First-principles data

r2SCAN+rVV10, averaged at 300 K gives trigonal Lu2CCl2 (P3m1) an avg. mh* of 2.50 m₀.

r2SCAN+rVV10, averaged at 300 K gives Tl2MgSe2 (P-4m2) an avg. mh* of 0.48 m₀.